compound, symmetry, system, functional, WF [eV]
orthorhombic HfTiSi4 (hafnium titanium silicide), "Amm2, No. 38", "(010) slab, film thickness 5.4 Å", PBE, 4.50